Computed values

compound & space group & functional & near-Fermi-level density of states (DOS, window half-width ≈ 0.4 eV) [states/eV per atom] \\
\hline
lead zirconium niobium oxide Pb$_3$ZrNb$_2$O$_9$ & Pm, #6 & DFT-PBE & 0.301 \\